amorphous-phase In$_2$O$_3$, O atom (bonded to 3 In; 3.96 Å from the defect) at an O vacancy holding two H (charge 0; as two H on metals; the missing O was bonded to 4 In; nearest metals In at 2.1 Å, In at 2.2 Å, In at 2.4 Å, In at 2.9 Å and In at 3.9 Å) | DFT-r2SCAN (remark: not checked against measurements; a learned potential made the glass; with the core hole its sign may differ) | initial-state O 1s core-level binding energy shift relative to the O average in the defect-free film -0.37 eV | ΔE$_B$(O 1s, initial state) with respect to the same site in the defect-free cell -0.16 eV
IGZO (InGaZnO$_4$) (P2/m), Rh-for-Ga substitution, Ga and Zn ordered in rows, charge -1, spin 1/2, about Cs symmetry, nucleus: Rh with 5 O at 2.07 to 2.25 Å, part of the defect and with the most spin | r²SCAN on HSE06 geometries | spin-up minus spin-down electron count in the atom's Voronoi cell 0.790 electrons
Sb2Te3, recoiling Te atom, tetradymite structure, bonded to 3 Sb, 140-atom cell at 0 K, at r2SCAN+rVV10's lattice, kicked about 3° off [0001], 53° from pointing at a bonded neighbour, on a line that passes 2.3 Å from the Te atom 3.8 Å ahead, one trajectory after a recoil of 11.9 eV | DFT-r2SCAN (remark: not checked against measurements) | max. PE over trajectory frames (perfect lattice taken as zero) 9.07 eV
layered hexagonal (held flat) GaN with As on 2.08% of the anion sites, stress-free, Ga48N47As cell | r²SCAN+rVV10 (remark: not checked against measurements) | relative energy with respect to the wurtzite phase 492.3 meV per formula unit
amorphous multicomponent oxide with In, Ga and Zn cations in a mole ratio of 1:4:1, O atom (bonded to 1 In and 2 Ga; 2.85 Å from the defect) at an O vacancy holding two H (charge 0; as two H on metals; the missing O was bonded to 1 In, 1 Ga and 1 Zn; nearest metals Ga at 1.7 Å, Zn at 2.1 Å, In at 2.3 Å, Ga at 3.3 Å and Ga at 3.7 Å) | LAK on r²SCAN geometries (remark: such values missed their lab check; a learned potential made the glass) | ¹⁷O C_Q 5.65 MHz
amorphous In-Ga-Zn oxide (In:Ga:Zn = 1:3:6), O atom (bonded to 1 In, 1 Ga and 1 Zn; 3.30 Å from the defect) at an O vacancy (charge +2; the missing O was bonded to 4 Zn; nearest metals Zn at 2.1 Å, Zn at 2.6 Å, Zn at 2.8 Å, Zn at 2.9 Å and Ga at 3.5 Å) | HSE06 on r²SCAN geometries (remark: such values missed their lab check; a learned potential made the glass) | ¹⁷O C_Q 5.32 MHz
Si vacancy with added 2 H near the interface of pseudomorphic Si0.5Ge0.5 on Si(001), in the silicon, 3.4 Å away from interface 1 | DFT-r2SCAN (remark: one site in one model; one charge is only metastable; the same calculation in HSE06 missed its lab check) | E$_t$ − E$_v$ (-1/-2), Si$_{0.5}$Ge$_{0.5}$ 0.53 eV
monoclinic ZrO2 (P21/c), Sr on Zr's site, net spin 2 μB at charge +2 and 1 μB at charge +1, in a metastable form at charge +1 | HISS + one-dimensional multiphonon theory with HSE06 coupling (remark: the same atoms are lower as another defect; the host also self-traps holes; from an extrapolated curve; such values missed their lab check badly, and real capture can be far faster) | direct multiphonon-emission cross section for valence-band hole capture at 300 K, q = +1 5.8e-17 cm²
fluorine-terminated silicon (100) in the 2×1 reconstruction (one F at each end of every dimer), one impact of a neutral 25 eV Xe atom, normal incidence, b = 1.31 Å and 0.63 Å to Si atoms at 2.5 Å and 3.9 Å below the top respectively, T$_s$ = 0 K | r²SCAN+rVV10 on r²SCAN geometries (remark: not checked against measurements; a longer run might end differently; one trajectory, not a mean) | ΔE$_{final}$ of the relaxed Xe-holding slab and everything that left it, at rest, relative to the untouched slab plus free Xe 10.63 eV
tantalum trialuminide (TaAl$_3$) (I4/mmm), decohesion between adjacent (101) planes, D0_22 structure, stepped crack plane in a 5.04 × 7.40 Å oblique cell (angle 73°) | RPBE on rescaled r²SCAN geometries (remark: not checked against measurements; may be of another magnetic state) | relaxed work of separation W$_{sep}$ for the lowest-energy structure found with r2SCAN (both surfaces combined) 3.47 J m-2
HBr/β-Ga$_2$O$_3$(010) (reconstructed, initially bare, HBr coverage 7.3 nm⁻²), cell area 1.37 nm² | r²SCAN+rVV10 (remark: a rebuilt layer, which a real surface needn't reach; from a provisional projection) | ⟨ICOHP⟩ of intact Ga–O back bonds before modification (lifted surface Ga bearing 3 added Br) -6.73 eV | mean ICOHP of unbroken Ga–O backbonds after surface modification (lifted surface Ga bound to 3 added Br) -4.09 eV
Pca2₁ Hf$_{0.5}$Zr$_{0.5}$O$_2$ with 6.25% Er on cation sites, compensated by vacancies on 1.56% of O sites, (001) thin film, +2% epitaxial strain, one Hf$_{15}$Zr$_{15}$Er$_2$O$_{63}$ SQS supercell, lowest unconstrained path found for ferroelectric switching of 32 f.u. | DFT-PBEsol (remark: not checked against measurements; the path passes a structure below both polar states; may be too low; its saddle is one of uniform reversal) | polarisation switching barrier 10.3 meV per formula unit
Si DB (back bonds: 2 Ge, 1 O) near the HfO$_2$/SiO$_2$/Si$_{0.75}$Ge$_{0.25}$(001) interface (Si$_{0.75}$Ge$_{0.25}$ pseudomorphic to Si), 0.4 Å into the Si0.75Ge0.25 from interface 4, the lower (001) face of Si0.75Ge0.25 against SiO2, total charge 0, reaction: Si• + HF → Si-F + H | LC-ωPBE (remark: one path at one site in one model; the molecule starts bonded to another atom; the released atom ends up bonded, not free; an end point may not be fully relaxed; the path dips below its start; not checked against measurements) | energy of the final state relative to the initial state -1.29 eV
amorphous Ga-Zn-O with Ga:Zn = 1:1, O atom (bonded to 1 Ga and 2 Zn; 3.52 Å from the defect) at an O vacancy (charge 0; the missing O was bonded to 1 Ga and 3 Zn; nearest metals Zn at 1.6 Å, Ga at 1.6 Å, Zn at 1.8 Å, Ga at 3.0 Å and Zn at 3.0 Å) | LAK on r²SCAN geometries (remark: such values missed their lab check; a learned potential made the glass) | ¹⁷O C_Q 4.41 MHz
interstitial O near the interface of orthorhombic Hf0.5Zr0.5O2(100) on amorphous Al2O3, 4.7 Å into the orthorhombic Hf0.5Zr0.5O2 from interface 2, bonded to 1 Hf + 2 Zr at charge 0, bonded to 2 Hf + 2 Zr at charge -2 | DFT-HSE06 (remark: one site in one model; a metastable level; the defect moves or rebonds away from this site; its depth differs with its charge; this method missed its lab check) | optical (-1 → -2) transition level above the o-Hf$_{0.5}$Zr$_{0.5}$O$_2$ VBM 3.66 eV | reorganisation energy released in charge state -2 after vertical charge transition from -1 1.88 eV | optical (-2 → -1) transition level above the o-Hf$_{0.5}$Zr$_{0.5}$O$_2$ VBM 0.39 eV | reorganisation energy released in charge state -1 after vertical charge transition from -2 1.39 eV | mass-weighted distortion ΔQ (-1/-2) 3.0 amu^½ Å
second intermediate in the aqueous cleavage of the Hf-N bond of Hf(NH2)3-NHHf(NH2)3 (a cluster model of a nitrogen-rich nitride of Hf) by F⁻, 3 further explicit waters, etchant at 1 mol/L, a path on which the metal first binds the new group; at this point: with the bond whole and a new group other than water on the metal | B3LYP-D4/C-PCM | r(Hf–N_leaving) 2.384 angstrom
surface reaction Rh(CH$_3$C(O)CHC(CH$_2$)O)(C$_2$H$_4$)$_2$* = Rh(C$_2$H$_4$)$_2$* + CH$_3$C(O)CHC(CH$_2$)O* at Rh(100) | harmonic transition-state theory on optB88-vdW//rev-vdW-DF2 (remark: the same calculation in rev-vdW-DF2 missed its lab check on barriers; the barrier may be too low, as DFT didn't follow the whole path; the saddle is mainly another motion than the bond's breaking) | log10 k$_{fwd}$ (s⁻¹) at 200 °C 6.7 | log10 k$_{fwd}$ (s⁻¹) at 300 °C 7.7 | log10 k$_{fwd}$ (s⁻¹) at 400 °C 8.4 | log10 of the backward rate constant in site⁻¹ s⁻¹ at 300 °C and unit coverages 3.4
amorphous In-Ga-O with In:Ga = 2:1, In atom (with a share of the trapped electrons; neighbours O at 2.10, 2.15, 2.24 and 2.41 Å; nearest metal In at 2.81 Å; 2.6 Å from the defect) at interstitial H (charge -1; as a hydroxyl; nearest metals Ga at 2.4 Å, In at 2.5 Å, In at 2.6 Å, In at 2.6 Å and In at 2.9 Å) | r²SCAN ΔSCF (remark: not checked against measurements; a learned potential made the glass; it may ionize in a larger cell; metals trap two of the electrons, and in HSE06 such forms are almost never as stable as charge +1; without the cell's charged background, about 0.2 eV higher per unit of positive charge) | In 3d core-level binding energy shift relative to the In average in the defect-free film -0.68 eV
interstitial H near the interface of SiO$_2$ on Si$_{0.75}$Ge$_{0.25}$(110) strained to Si, 4.3 Å into the amorphous SiO2 from interface 1, bonded to 1 Si at charge +1, bonded to 1 Si at charge -1, Fermi level at the VBM of Si0.75Ge0.25, against H2 molecules | DFT-r2SCAN (remark: one site in one model; its rebonding leaves an atom further out short of a bond; not checked against measurements) | defect formation energy E$_f$ for q = +1 0.87 eV | defect formation energy E$_f$ for q = -1 1.30 eV
clean diamond(001)-2×1 slab, neutral N atom on C's site, surface supercell of 1.01 nm² | r²SCAN+rVV10 (remark: a carrier lies partly on the slab's underside; includes a rearrangement of the surface; its electronic state is in doubt; the reference's carrier lies at the surface, so it depends on that one's depth) | d̄(N–host), ninth layer 1.56 angstrom
amorphous multicomponent oxide with In, Ga and Zn cations in a mole ratio of 10:1:1, random O atom, non-defective | r²SCAN with half a core hole (remark: such values missed their lab check; a learned potential made the glass) | mean O K-edge absorption centroid energy of the 6 O atoms bonded to 3 In and 1 Zn (window 528–548 eV, broadening 1 eV, energy scale calibrated to the measured peak of ZnO) 538.41 eV | E$_{centroid}$ (O K-edge XAS, 528–548 eV, 1 eV broadening, calibrated to expt. ZnO peak, avg. of the 19 sites bonded to 4 In) 538.35 eV
wurtzite gallium nitride (P6$_3$mc), Fe–In complex (Fe$_{Ga}$–In$_{Ga}$), total magnetization (μB): 5 for q = 0, 4 for q = -1, metastable minimum for q = -1 | DFT-HSE06 (remark: such values missed their lab check) | Franck–Condon shift d$_{FC}$ in charge state 0, from the geometry of charge state -1 0.55 eV | Huang–Rhys factor S for relaxation in charge state 0 from the geometry of charge state -1 8.0 | effective phonon energy ħΩ in charge state 0, along the 0/-1 configuration coordinate 63 meV | Franck–Condon shift d$_{FC}$ in charge state -1, from the geometry of charge state 0 0.53 eV | Huang–Rhys factor S for relaxation in charge state -1 from the geometry of charge state 0 8.0 | effective phonon energy ħΩ in charge state -1, along the 0/-1 configuration coordinate 59 meV
gaseous CCl2I2, name: dichlorodiiodomethane | binary-encounter-Bethe (BEB) theory on G0W0 levels//ωB97X-D3(BJ) (remark: not checked against measurements) | ⟨σ$_{ion}$ v⟩ for Maxwellian electrons at kT_e = 2 eV 7.7e-16 m³/s | ⟨σ$_{ion}$ v⟩ for Maxwellian electrons at kT_e = 3 eV 5.9e-15 m³/s | ⟨σ$_{ion}$ v⟩ for Maxwellian electrons at kT_e = 5 eV 3.5e-14 m³/s | ⟨σ$_{ion}$ v⟩ for Maxwellian electrons at kT_e = 10 eV 1.6e-13 m³/s
H interstitial in amorphous In-Hf-O (In:Hf = 5:1), charge -1, H bonded to an O whose In neighbours lie at 2.15, 2.20, 2.64 Å, next O at 1.72 Å from the H | DFT-r2SCAN (remark: a learned potential made the glass; this method's wavenumbers just missed their lab check) | harmonic O–H stretch wavenumber 3197 cm-1 | d(O–H) 0.989 angstrom | QTAIM charge of H 0.61 e
reaction Ru(Me-amd)2(CO)2* → Ru(CH3NC(CH3)NCH2)(Me-amd)(CO)2* + H* on Al-terminated RuAl(100) precovered with 2.5 CH3 per nm², 1.61 nm² cell, Me-amd: N,N'-dimethylacetamidinate | harmonic transition-state theory on r²SCAN+rVV10//rev-vdW-DF2 (remark: the same calculation in rev-vdW-DF2 missed its lab check on clean surfaces' barriers; the barrier may be far too high, as the path may not begin at the reactant's lowest pose; any barrier to entering the layer is left out; may be too fast, as any rise to the separated fragments isn't counted) | decadic logarithm of the reactive sticking coefficient at 300 °C in the absence of blocking by the layer 0.0
gas-phase protolysis Ti(N(CH3)2)3Cp + HI → Ti(N(CH3)2)2CpI + HN(CH3)2 | PW6B95-D3(BJ)//ωB97X-D3(BJ) (remark: the same calculation in ωB97M-V missed its lab check on transition metals' reaction enthalpies) | enthalpy change from reactants to products at 298 K -110.0 kJ mol⁻¹
amorphous In-Ga-O with In:Ga = 1:1, O atom (bonded to 2 In and 1 Ga; 2.68 Å from the defect) at interstitial H (charge -1; as H on metal; nearest metals Ga at 1.5 Å, Ga at 1.7 Å, Ga at 2.9 Å, In at 3.0 Å and In at 3.3 Å) | DFT-r2SCAN (remark: such values missed their lab check; a learned potential made the glass; usually not the lowest form at this charge) | ¹⁷O C_Q 4.18 MHz | asymmetry η$_Q$ of the quadrupole coupling tensor 0.60
niobium carbide (NbC) (Fm$\bar{3}$m), Sn-for-Nb substitution | DFT-r2SCAN (remark: not checked against measurements) | dissolution energy of Sn with elemental bulk Sn and Nb as reference states 5.41 eV
monoclinic HfO$_2$(010) sandwiched between Mo(110) electrodes with 5.6 additional O atoms/nm², Hf atom (bonded to 6 O at 2.03 to 2.29 Å; 2.2 Å from the defect's centre; 3.2 Å into the monoclinic HfO2(010) from the electrode's outer plane) at an O vacancy (4.3 Å into the monoclinic HfO2(010) from the electrode's outer plane) in a stack | LAK ΔSCF on r²SCAN geometries (remark: atoms' shifts narrowly missed their lab check; one small model of the interface; a lower structure may be missing; without the defect, a final state screened by an electron from the metal, up to 1 eV under the poorly screened one; the frozen core made Hf's shifts 21% too large in test molecules) | Hf 4f core-level shift relative to the same atom in the defect-free structure -0.51 eV
bilayer of GaSe-type In2SeTe (Te-In-In-Se from the bottom) on GaSe-type In2SeTe (Se-In-In-Te from the bottom) with its upper layer shifted 1/6 of the cell's long diagonal from AbbA AbbA stacking, sites lettered from the bottom, anions in capitals, AbbA BccB is at 1/3 | r²SCAN+rVV10 (remark: not checked against measurements) | ΔE vs. AbbA BccB stacking 55.73 meV per unit cell | interlayer distance between facing atomic planes 3.875 angstrom | electrostatic potential step Δφ across the slab (vacuum above minus below) -3.8 mV
gas-phase dissociative electron attachment e⁻ + La(NMe2)2(OH) → La(NMe2)2 + OH⁻ | r²SCAN-D4//ωB97X-D3(BJ) (remark: not checked against measurements) | thermochemical threshold at 0 K 3.40 eV
reaction HF* + O* → OH* + F* on Pt(111) | RPBE//rev-vdW-DF2 (remark: the top lies below the separated reactants or products) | E$_a$ relative to separately adsorbed reactants 0.48 eV